Simulation summary

| formula | space group | system | functional | remark | result | measured |
|---|---|---|---|---|---|---|
| CrLi2Se2 | P-4m2 | - | r²SCAN+rVV10 | - | density of states within about 0.2 eV of the Fermi energy 0.386 states/eV per atom; DOS spin polarization near E_F 100 %; maximum local spin moment 3.769 μB | - |
| GeH3LiO3 | Pna2_1 | - | r²SCAN+D3(BJ) | - | calculated band gap E_g 4.01 eV | - |
| As8B5Sb3 | Pm | at the lattice parameters of Al3B5As8 | DFT-PBE | doubtful | density of states within about 0.4 eV of the Fermi energy 0.278 states/eV per atom | - |
| La2TiScO6 | P4/mmm | - | MACE-MPA-0 (machine-learned potential) | - | lowest zone-center optical phonon frequency (negative if imaginary) -114.0 cm^-1 | - |
| Mg2TiSiO6 | R3 | +1% uniaxial strain along [0001] | DFT (LDA) | - | atomic volume 9.4 Å^3/atom | - |
| ordered Si2.5Ge0.5N4 | Cc | - | DFT (LDA) | - | formation enthalpy -1.32 eV atom⁻¹ | - |
| hafnium silicate (HfSiO4) | P-3m1 | - | DFT-PBE | - | crystal density 3.304 g/cm³; ⟨d_NN⟩ 1.748 Å; unit cell dimension a 5.552 Å; lattice parameter c 10.19 Å; mean distance d_avg of the 4 nearest atoms from the Hf site 1.914 Å | HfSiO4 (phase not stated): density 6.97 g/cm³ |
| Ge2NiO8Zn3 | Pmc2_1 | - | PBE+U | - | unit cell dimension a 6.131 Å; lattice parameter b 5.001 Å; lattice parameter c 10.47 Å | - |
| CoPd2PtSi4 | Pm | +0.75% [001] uniaxial strain | revPBE | - | density of states within about 0.2 eV of the Fermi energy 0.269 states/eV per atom | - |
| GaO4TlZn | R3m | uniaxial ε_[11-20] = +2%, ε_⊥ = 0 | vdW-DF-cx | doubtful: the gap is so narrow that the bands may be inverted | electron effective mass 0.10 m0 | - |
| AlBP2 | P3m1 | ε_biax = +1% in the (0001) plane | DFT-PBEsol | - | m_h* (harmonic average over directions) 0.432 m0; strain energy E_s 2.233 meV/atom; average in-plane stress (tensile positive) 2.275 GPa | - |
| AsBrGa2 | R3m | ε_biax = -1% in the (0001) plane | rev-vdW-DF2 | - | strain energy E_s 1.562 meV/atom; average in-plane stress (tensile positive) -0.805 GPa | - |